Ca3HfTiO7 in I4mm, at 12 GPa
functional: HSE06 hybrid DFT
computed minimum direct band gap: 3.832 eV

NaCl in R3m, no. 160, +3% biaxial strain in the (11-20) plane, other dimensions held
functional: r2SCAN meta-GGA
computed minimum direct band gap: 5.428 eV
experimental value: unstrained NaCl (Fm-3m): band gap 9.0 eV (approximate, optical absorption)

C22H12N2O2S in P-1, no. 2, at 2 GPa
functional: HSE06+D3(BJ)
computed minimum direct band gap: 1.397 eV

Be2Si2P3Bi in C2, no. 5
functional: sX-LDA
computed minimum direct band gap: 0.864 eV
directionally averaged hole effective mass (harmonic mean): 0.333 mₑ